DFT results

According to PBEsol, cadmium incorporated on the zirconium sublattice (Cd$_\text{Zr}$) in NZn$_3$Zr$_3$ (Fd-3m) (1/12 substitution) has a DOS within ~0.4 eV of E$_F$ of 0.571 states/eV per atom.

At the PBEsol level, bismuth incorporated on the antimony sublattice (Bi$_\text{Sb}$) (site 2 of 2) in CaRhSb$_2$ (R3m) (1/16 substitution) shows a DOS within ~0.4 eV of E$_F$ of 0.425 states/eV per atom.

According to PBEsol, a neutral vacancy on the tungsten sublattice (V$_\text{W}$) in F$_6$WZn (R-3) (32-site supercell) has a DOS within ~0.4 eV of E$_F$ of 0.625 states/eV per atom.

At the optPBE-vdW level, La$_2$Se$_{12}$Ti$_{13}$ (P1) (close dopant pair) (remark: doubtful: the cells may differ in a second way, such as a distortion that only some of them made, so their differences needn't come from the stated change) shows a DOS within ~0.4 eV of E$_F$ of 0.842 states/eV per atom.

At the r²SCAN level, CGeV$_2$ (R3m) shows a DOS within ~0.4 eV of E$_F$ of 0.631 states/eV per atom.

According to SOGGA, indium incorporated on the tin sublattice (In$_\text{Sn}$) (site 4 of 8) in AuCuSn$_2$ (P3m1) (1/24 substitution) has a DOS within ~0.4 eV of E$_F$ of 0.346 states/eV per atom.

According to PBEsol, phosphorus incorporated on the antimony sublattice (P$_\text{Sb}$) in Hf$_{10}$Sb$_4$SnV (C2) (1/8 substitution) has a DOS within ~0.4 eV of E$_F$ of 0.801 states/eV per atom.

At the optB88-vdW level, Hf$_2$Mg$_2$Pt$_3$ (R3m) shows a DOS within ~0.4 eV of E$_F$ of 0.421 states/eV per atom.

According to r²SCAN, zirconium incorporated on the strontium sublattice (Zr$_\text{Sr}$) in cubic perovskite FeO$_3$Sr (Pm-3m) (1/7 substitution) has a DOS within ~0.4 eV of E$_F$ of 0.205 states/eV per atom, a spin polarization P close to the Fermi level of 0.35 %, a total spin moment per cell of 29.19 μB and a maximum site-projected spin moment of 3.544 μB.

According to PBEsol, hafnium incorporated on the zirconium sublattice (Hf$_\text{Zr}$) in IrV$_3$Zr$_2$ (P6$_3$/mmc) (doped with 8.33% hafnium) has a DOS within ~0.4 eV of E$_F$ of 1.042 states/eV per atom.

According to AM05, a neutral boron-on-arsenic antisite (B$_\text{As}$) (site 2 of 2) in AsB$_3$N$_2$ (P3m1) (48-site supercell) has a DOS within ~0.4 eV of E$_F$ of 0.059 states/eV per atom.

According to r2SCAN+D3(BJ)-ATM, Al$_5$W$_2$ (P4/mbm) has a DOS within ~0.4 eV of E$_F$ of 0.410 states/eV per atom.